Calculated properties

crystal, system, method, "mag. moment on the Si(OH) (atomic spheres, 103.29 fs) [Bohr magnetons]", "mag. moment on the Si(OH) (atomic spheres, 130.29 fs) [Bohr magnetons]"
"Si0.5Ge0.5(100), with OH on each dimer's Si and H on its Ge, on alternate sides of the row", "recoil ejection of Si(OH) from the surface, kick along the outward normal to the group Si(OH) as a whole, which has 2 Si-Si and 1 Si-Ge bonds to the surface and whose Si lies 2.18 Å below the highest atom, 1.22 nm² cell at 0 K, one trajectory after a recoil of 8.413 eV", r2SCAN molecular dynamics, 0.16, 0.18